Calculated properties

Q: What does r²SCAN give for Y$_5$Ir$_4$Pd (space group P4/mmm, tetragonal)?
A: The mean Bader charge (Y) is 1.68 e, the mean Bader charge (Ir) is -1.76 e and the mean Bader charge (Pd) is -1.39 e.